First-principles data

Formula, Symmetry, Case, Theory, Remark, Result
alpha-cristobalite SiO2 (101) surface carrying 4.9 × 10¹⁴ single silanols/cm², -, "band of the Hf-O stretch of OH bonded to Hf (mixed with the Hf-O stretch of O bonded to two Hf; skeletal bend at Hf bonded to five O; one mode per cell) at the reacting site after the step Hf-O-H* + HfCl4 → Hf-O-HfCl3* + HCl (earlier: HfCl4 binds at O-H and loses Cl as HCl, then H2O replaces the grafted group's Cl with OH, releasing HCl (three times)), 1.6 nm² cell", DFT-PBEsol, such values missed their lab check in r2SCAN+rVV10; the product may have lower forms, harmonic frequency 635 cm⁻¹
diamond cubic Si, Fd-3m, "interstitial C next to interstitial F, charge -1, Cs symmetry, local vibrational mode: the highest of 3 found about its light atoms", HSE06 at r²SCAN's lattice, further local modes may be missing, "ω_harm (64-site cell, 1 k-point) 986 cm⁻¹"